Calculated properties

Task: estimate the r2SCAN result for the (10-14) surface of SrTi(BO3)2 (R-3) (ending in O over O and B).
Answer: outer atoms move out from slab middle (O) -0.31 Å

Task: estimate the r2SCAN result for the (010) surface of lanthanum silver silicide (La3Ag4Si2) (C2/m) (outermost layer La3Ag4Si2, subsurface La3Ag4Si2).
Answer: outer atoms move out from slab middle (Si) 0.02 Å

Q: What does r2SCAN give for the (010) surface of CsUO2(SeO3)Cl (P2_1/c) (outermost layer half a plane of Cs, subsurface O, Cl, 2 O, USe, O, O, O, O, USe, 2 O, Cl, O, 2 Cs and O)?
A: The outer atoms move out from slab middle (Cs) is -0.59 Å.

Task: estimate the r2SCAN result for the (110) surface of fcc Sr (outermost layer half a plane of Sr, subsurface Sr).
Answer: outer atoms move out from slab middle (Sr) -0.18 Å

Q: What does r2SCAN give for the (010) surface of barium iridium oxide (BaIrO2) (Cmcm) (outermost layer Ba, subsurface 2 O)?
A: The outer atoms move out from slab middle (Ba) is -0.19 Å.

Task: estimate the r2SCAN result for the (110) surface of CsCl-type MgRh (outermost layer MgRh, subsurface MgRh).
Answer: outer atoms move out from slab middle (Rh) -0.12 Å and outer atoms move out from slab middle (Mg) 0.07 Å

Task: estimate the r2SCAN result for the (0001) surface of hexagonal Ta2N (P-31m) (outermost layer half a plane of N, subsurface 3 Ta).
Answer: outer atoms move out from slab middle (N) -0.29 Å

Task: estimate the r2SCAN result for the (021) surface of K3Zr(SO4)F5·H2O (P2_1/c) (outermost layer H (out of K2FH), subsurface O (out of OF), K, H, F (out of OF), OF, KOF, OF, K2F (out of K2FH) and S).
Answer: outer atoms move out from slab middle (H) -0.64 Å

Task: estimate the r2SCAN+U result for the (3-10) surface of Sr6YMn(BO3)6 (P-1) (outermost layer 2 O, subsurface O).
Answer: outer atoms move out from slab middle (O) -0.24 Å

Q: What does r2SCAN give for the (100) surface of NdNi4Cd (F-43m) (ending in half a plane of Nd over 2 Ni)?
A: The outer atoms move out from slab middle (Nd) is -0.14 Å.

Task: estimate the r2SCAN result for the (100) surface of Ti-Ni-Cu compound TiNi2Cu (Pmmn) (outermost layer TiNi2Cu, subsurface TiNi2Cu).
Answer: outer atoms move out from slab middle (Ti) -0.09 Å, outer atoms move out from slab middle (Ni) -0.07 Å and outer atoms move out from slab middle (Cu) 0.03 Å

Q: What does r2SCAN give for the (110) surface of yttrium indium oxide (Y6In2O) (Fm-3m) (outermost layer half a plane of Y, subsurface Y2In2O)?
A: The outer atoms move out from slab middle (Y) is -0.01 Å.

Q: What does r2SCAN give for the (001) surface of AuSn2 (Pbca) (ending in Sn over Au)?
A: The outer atoms move out from slab middle (Sn) is -0.28 Å.

Task: estimate the r2SCAN+rVV10 result for the (011) surface of C18H12CuKN2O2 (P-1) (outermost layer H (out of COH), subsurface H (out of CH2), C (out of CuC2NH), CH (out of C4H), C (out of CH2), N, 2 H (out of CH2), 3 C (out of C4H), CuCNH (out of CuC2NH), CH (out of CH2), C, 2 C, CO (out of COH) and C2H).
Answer: outer atoms move out from slab middle (H) -0.26 Å

Task: estimate the r2SCAN result for the (11-20) surface of hexagonal Ni2Si (outermost layer Ni2Si, subsurface Ni2Si).
Answer: outer atoms move out from slab middle (Si) 0.07 Å

Q: What does r2SCAN give for the (110) surface of L12 ZrPt3 (Pm-3m) (ending in half a plane of ZrPt over 2 Pt)?
A: The outer atoms move out from slab middle (Zr) is -0.22 Å and the outer atoms move out from slab middle (Pt) is -0.16 Å.